Simulation summary

Q: What does DFT-PBEsol give for cubic Mn-Sn compound Mn₃Sn (Fm3̄m) (remark: not the ground state)?
A: The orbital moment of the most magnetic element is 0.009 μB.

Q: What does DFT-PBEsol give for tetragonal iron cobalt aluminum carbide Fe₂CoAlC (P4/mmm)?
A: The density of states within about 0.2 eV of the Fermi level is 0.919 states/eV per atom, the spin polarisation near the Fermi level is -37.26 %, the largest spin moment on one atom is 0.880 μB, the magnetocrystalline anisotropy (positive for an easy axis) is -0.027 meV/atom, the magnetocrystalline anisotropy per volume (positive for an easy axis) is -0.432 MJ/m³ and the orbital moment of the most magnetic element is 0.011 μB.

Q: What does hybrid DFT (HSE06) give for hexagonal strontium silver arsenide SrAgAs (P6̄m2)?
A: The bulk modulus is 52 GPa.

Task: estimate the DFT-PBEsol result for Sr3Pt (P6322).
Answer: volume 40.4 Å³ per atom

Task: estimate the HSE06+D3(BJ) result for C3H6N8O6 (P-1).
Answer: lowest optical phonon at the zone centre (negative if imaginary) 36.05 cm⁻¹

Q: What does MVS give for tetragonal cobalt tantalum silicide Co₂TaSi₂ (I4/mmm)?
A: The density of states within about 0.2 eV of the Fermi level is 0.503 states/eV per atom.

Task: estimate the DFT (r2SCAN) result for monoclinic MnBGe (P2₁/m).
Answer: mean distance from the Ge site to its first shell of neighbours 2.131 Å

Task: estimate the DFT (r2SCAN) result for rhombohedral Ba-Rh-Sn compound BaRh₂Sn (R3̄m).
Answer: volume 25.4 Å³ per atom

Task: estimate the HSE06+D3 result for trigonal GaSF (P3m1) (at a pressure of 1 GPa).
Answer: electron effective mass 0.27 electron masses

Task: estimate the hybrid DFT (HSE06) result for triclinic MgCoCl₃I (P1).
Answer: magnetic moment 0.50 μB per atom

Task: estimate the MS-B86bl result for rhombohedral cobalt aluminum silicide Co₄Al₃Si (R3).
Answer: density of states within about 0.2 eV of the Fermi level 0.746 states/eV per atom

Task: estimate the hybrid DFT (HSE06) result for trigonal In₆N₄PAs (P3m1) (at a pressure of 4 GPa).
Answer: computed band gap 0.00 eV

Q: What does rev-vdW-DF2 give for trigonal titanium tin platinum selenide TiSnPtSe₆ (P312) (at a pressure of 6 GPa)?
A: The volume is 20.9 Å³ per atom.

Q: What does HISS give for MoBr4 (C2/m) (+0.8% uniaxial strain along [001])?
A: The largest spin moment on one atom is 0.941 μB.

Q: What does r2SCAN+rVV10 give for CdHg3Zn4Se8 (P3m1)?
A: The formation energy is -0.56 eV per atom.

Q: What does GAM give for In2Al2SbAs3 (P3m1)?
A: The formation energy is 0.11 eV per atom.

Q: What does hybrid DFT (HSE06) give for triclinic BaNa₂SiS₃Se (P1)?
A: The computed band gap is 3.76 eV.

Q: What does DFT (r2SCAN) give for WAg (Pm-3m) (at 3 GPa)?
A: The density of states within about 0.2 eV of the Fermi level is 1.171 states/eV per atom and the mean Fermi velocity is 3.956 10⁵ m/s.

Q: What does DFT (r2SCAN) give for beta1-Cu₃Al (Fm3̄m)?
A: The volume is 12.1 Å³ per atom.

Task: estimate the DFT-PBEsol result for trigonal radium bismuth oxide RaBi₂O₆ (P3̄1m) (at the lattice parameters of RaSb₂O₆).
Answer: electron effective mass 0.39 electron masses

Task: estimate the MACE-MPA-0 (machine-learned potential) result for orthorhombic titanium vanadium nickel silicide TiVNiSi₃ (Amm2).
Answer: bulk modulus 161 GPa

Q: What does DFT (LDA) give for tetragonal Sc-Ni-Ga compound Sc₂Ni₉Ga (P4/mmm) (+1.2% isotropic strain within the (001) plane) (remark: doubtful)?
A: The volume is 11.4 Å³ per atom.

Task: estimate the BEEF-vdW result for tetragonal titanium tantalum carbide Ti₄TaC₅ (I4/m).
Answer: volume 10.4 Å³ per atom

Task: estimate the DFT (LDA) result for orthorhombic thallium lead iodide TlPbI₃ (Pnma) (remark: doubtful: it includes the strain energy of another functional's geometry).
Answer: formation energy -0.85 eV per atom

Task: estimate the TPSS result for rhombohedral ordered Sn₀.₆Ge₀.₁Si₀.₃ (R3m) (-1.5% isotropic strain within the (0001) plane) (remark: doubtful: the k-mesh, or the interpolation on it, may be too coarse).
Answer: density of states within about 0.2 eV of the Fermi level 0.139 states/eV per atom

Task: estimate the DFT-PBEsol result for tetragonal Ta-Mn-Co-Rh compound TaMnCoRh (I4̄m2).
Answer: density 12.67 g/cm³, mean distance to the nearest neighbour 2.634 Å, lattice constant a 3.755 Å, lattice constant c 7.392 Å and mean distance from the Co site to its 12 nearest neighbours 2.641 Å

Q: What does OFR2 give for In5N3As2 (I4/mmm) (at 3 GPa)?
A: The density of states within about 0.2 eV of the Fermi level is 0.411 states/eV per atom.

Q: What does optB88-vdW give for trigonal ordered MoS₀.₅SeTe₀.₅ (P3m1)?
A: The computed smallest direct gap is 0.675 eV.

Q: What does DFT (r2SCAN) give for GeSi5 (P2/c) (+3% biaxial strain in the (001) plane)?
A: The energy relative to the unstrained cell is 19.31 meV/atom and the mean in-plane stress, positive in tension is 4.836 GPa.

Q: What does hybrid DFT (HSE06) give for hexagonal Zr-Fe-Bi compound Zr₆FeBi₂ (P6̄2m)?
A: The formation energy is -0.25 eV per atom.

Q: What does DFT-PBEsol give for monoclinic tungsten chromium oxide W₃CrO₁₂ (Cm) (remark: doubtful)?
A: The hole mass (harmonic mean over directions) is 1.674 m_e.

Task: estimate the DFT (r2SCAN) result for orthorhombic TaTe₃Se (Ama2).
Answer: shear modulus (Hill average) 24.22 GPa, Young's modulus (Hill average) 60.35 GPa, Poisson's ratio (Hill average) 0.246, longitudinal speed of sound in a polycrystal 3.092 km/s, transverse speed of sound in a polycrystal 1.795 km/s and elastic Debye temperature 194.4 K